Computed values

We ran PBEsol on Sr-alloyed rock-salt MgO containing 2 Sr in place of Mg per 16 formula units (one special quasirandom structure, stress-free) (remark: not checked against measurements) and found that its energy relative to 0.875 rock-salt MgO + 0.125 rock-salt SrO is 227.2 meV per formula unit.